Calculated properties

formula  system  functional  remark  IR intensity per cell from the dynamic dipole normal to the surface [km/mol]
α-cristobalite SiO2(101) with 4.9 single silanols per nm²  band of the antisymmetric Ru-C stretch of CH bonded to two C and Ru (mixed with the skeletal bend at CH bonded to two C and Ru; one mode per cell) at the reacting site after the step O-H* + Ru(EtCp)(dmpd) → O-Ru(EtCp)* + Hdmpd (dmpd = 2,4-dimethylpentadienyl), 1.6 nm² cell  r2SCAN+rVV10  not checked against measurements; the product may have lower forms  2.0
otherwise hydrogen-terminated Si(110) surface  band of the Si-H stretch of SiH bonded to three Si (2 modes per cell) at the reacting site after the step SiH2Cl2(g) → SiH2Cl* + Cl* (at two bonded surface atoms (bare Ge and bare Ge)), 1.3 nm² surface cell  rev-vdW-DF2  not checked against measurements; the product may have lower forms  8.3
ZrO2(-111) (monoclinic, hydroxylated, terminal OH 2.3/nm², bridging OH 2.3/nm², H2O 2.3/nm²)  band of the Zr-O stretch of OH bonded to Zr (3 modes per cell), 1.3 nm² surface cell  rev-vdW-DF2  not checked against measurements; less sure, as it couples to atoms that were held  61
hydroxylated monoclinic HfO2(-111), with 2.3 terminal OH and 2.3 bridging OH per nm²  band of the antisymmetric Hf-O stretch of O bonded to three Hf (mixed with the skeletal bend at Hf bonded to Cl and six O; one mode per cell) at the reacting site after the step O-H* + HfCl4 → O-HfCl3* + HCl, 1.3 nm² cell  r2SCAN+rVV10  not checked against measurements; the product may have lower forms  86
pristine (0001) face of beta-Si3N4  band of the C-H stretch of CH2 bonded to C and N (the 2nd highest in wavenumber of 3 such; 3 modes per cell) at the reacting site after the step Hf(NEtMe)4 → Hf(NEtMe)3* + NEtMe*, 1.5 nm² surface cell  rev-vdW-DF2  not checked against measurements; the product may have lower forms  23
H-passivated Ge(100)-2×1 surface made up of H–Ge–Ge–H dimers  band of the antisymmetric Mo-O stretch of O bonded to Mo (one mode per cell) at the reacting site after the step Ge-H* + MoO2Cl2 → Ge-MoO2Cl* + HCl, 1.3 nm² surface cell  rev-vdW-DF2  not checked against measurements; the product may have lower forms  6.0
(0001)-oriented α-Al2O3 with a hydroxylated surface (15.3 bridging OH sites/nm²)  band of the antisymmetric Mo-F stretch of F bonded to Mo (mixed with the bend of OH bonded to two Al; 2 modes per cell) at the reacting site before the step O-H* + O-MoF5* → (O)2MoF4* + HF (earlier: MoF6 binds at O-H and loses F as HF), 1.4 nm² surface cell  r2SCAN+rVV10  not checked against measurements; less sure, as it couples to atoms that were held  49
clean Si0.5Ge0.5(001)-2×1  band of the umbrella of GeH3 bonded to Si (one mode per cell) at the reacting site after the step GeH4(g) → GeH3* + H* (at the two atoms of one dimer (bare Si and bare Si)), 2.5 nm² surface cell  r2SCAN+rVV10  not checked against measurements; this method's intensities are noisy on Si and Ge, and weak ones by twofold or more; the product may have lower forms  92